Calculated properties

* LiPbSi (space group P6_3/mmc, #194), lattice fixed to that of LiPbGe: MACE-MPA-0 (machine-learned potential) (remark: without LO-TO splitting) highest zone-center phonon frequency 237 cm-1
* Ba2SrSn3O9 (space group P-3m1): GGA-PBE calculated band gap 0.53 eV
* Al2SeS (space group P-6m2): MACE-MPA-0+D3(BJ) (machine-learned potential) shear modulus (Hill average) 22.59 GPa, Young's modulus (Hill average) 56.56 GPa, elastic constant C11 99.42 GPa, elastic constant C12 32.69 GPa, elastic constant C13 14.67 GPa, elastic constant C33 47.63 GPa
* ordered In0.4Ga0.6Sb (space group I-4m2, #119), biaxial ε∥ = +0.8%, (001) plane: GGA-PBEsol volume 31.1 Å³/atom